First-principles data

compound, space group, system, method, result
NbFeSn, P-62m, (30-32) surface, r2SCAN, surface energy 1.36 J/m^2
CsBiWO6, #74, -, r²SCAN+U, rigidity modulus 72 GPa; Young's modulus (Y) 176 GPa